First-principles data

Calculations on a slab cut parallel to the (100) plane of Co2N (dicobalt nitride) (t ≈ 8 Å, outermost Co atoms replaced with Ir) with HSE yield a density of states within about 0.2 eV of the Fermi level of 0.369 states/eV per atom.

With r2SCAN+SOC, we obtain for a (10-10)-oriented surface of Zr3PtPd2Al3 in P-62m, #189 (17.9 Å thick film) a work function of 3.6 eV.

With r²SCAN, we obtain for a (11-20)-oriented surface of V2Mn3CoSi2 in R3m, #160 (7.9 Å thick film) (remark: doubtful) a density of states within about 0.2 eV of the Fermi level of 0.439 states/eV per atom, a spin polarisation near the Fermi level of -55.44 % and a largest spin moment on one atom of 3.374 μB.

Calculations on a (010)-oriented surface of Cu2CdSiSe3Te in Cm, #8 (12.3 Å thick film) with rev-vdW-DF2 yield an electron affinity of 4.5 eV.

With HSE, we obtain for neutral V_K in KBrF4 (potassium tetrafluorobromate(III)) in I4/mcm, #140 (supercell size: 24 atoms) a calculated widest gap near the Fermi level of 5.054 eV and a calculated gap between filled and empty levels of 0.000 eV.

With r2SCAN+SOC, we obtain for Se_Sb (site 3 of 3) in Ga4AlSb5 in F222, #22 (1/15 substitution) a density of states within about 0.4 eV of the Fermi level of 0.364 states/eV per atom.

Calculations on NaCaYF6 in P3, #143 with DD-RSH-CAM yield a calculated widest gap near the Fermi level of 13.62 eV and a calculated gap between filled and empty levels of 13.62 eV.

With HSE, we obtain for Cd_Y in YAP (yttrium orthoaluminate) (1/8 substitution) a calculated widest gap near the Fermi level of 5.973 eV, a calculated gap between filled and empty levels of 0.219 eV, a net spin moment of the cell of 1 μB and a largest spin moment on one atom of 0.314 μB.

Calculations on FeGeOSe in Pca21, #29 with rVV10 (remark: not the ground state) yield a largest spin moment on one atom of 3.244 μB.

With LDA, we obtain for Si_P in NaHgPO4 in Cmcm, #63 (1/4 substitution) a net spin moment of the cell of 0.996 μB and a largest spin moment on one atom of 0.234 μB.

With r²SCAN, we obtain for Eu substituting for Y in BaYF5 in C2/c (1 in 4) a substitution energy of 2.0 eV.

Calculations on a (010)-oriented surface of Ba2N2F in C2/c, #15 (4.1 Å thick film) with PET-MAD-S 1.6 (machine-learned potential) yield a surface energy of 0.6 J/m².

Calculations on neutral V_Fe in TiMnFe4 in F-43m, #216 (24-atom cell, chemical potentials of the pure elements) with SevenNet-l3i5 (machine-learned potential) yield a formation energy of 1.2 eV.

Calculations on V3GaO8 in P1, #1 with LDA yield a calculated widest gap near the Fermi level of 1.258 eV and a calculated gap between filled and empty levels of 0.000 eV.

With r2SCAN+D3(BJ)-ATM, we obtain for a (110)-oriented surface of CaHe2ZrF6 in Fm-3m, #225 (9.0 Å thick film) a surface energy of 0.7 J/m².

Calculations on InB3N4 in P3m1, #156 with MACE-MPA-0 (machine-learned potential) (remark: doubtful: it relaxed to a cell whose proportions differ from the given one's by over 8%; without LO-TO splitting) yield a highest zone-center phonon of 1110 cm⁻¹.

Calculations on WRu2Ni2 in Fmm2 with MACE-MPA-0 (machine-learned potential) yield a bulk modulus of 258 GPa.

Calculations on a (100)-oriented surface of CaGa4 in I4/mmm, #139 (13.0 Å thick film) with GGA-PBEsol yield a density of states within about 0.2 eV of the Fermi level of 0.311 states/eV per atom.

Measurements on ZnTa2O6 (Pbcn) find a band gap of 4.36 eV. Calculations on trirutile zinc tantalate with HSE yield a calculated widest gap near the Fermi level of 4.504 eV and a calculated gap between filled and empty levels of 4.504 eV.

Calculations on Sr2RuNiSi2 in P-4m2, #115 with r²SCAN yield a density of states within about 0.4 eV of the Fermi level of 0.502 states/eV per atom, a shear modulus (Hill average) of 30.03 GPa, a Young's modulus (Hill average) of 71.59 GPa, an elastic constant C11 of 125.9 GPa, an elastic constant C12 of 30.11 GPa and an elastic constant C13 of 19.05 GPa.

With r²SCAN, we obtain for MgFe2 in P63/mmc, #194 a volume of 14 Å³ per atom.

With GGA-PBEsol, we obtain for ZnWF6 in R-3, #148 a density of states within about 0.4 eV of the Fermi level of 1.011 states/eV per atom.

Calculations on a (010)-oriented surface of HfAu5 in Cmmm, #65 (18.1 Å thick film) with r²SCAN yield a work function of 4.9 eV.

Calculations on YGeS in I4/mmm, #139 with HSE yield a density of states within about 0.4 eV of the Fermi level of 0.286 states/eV per atom.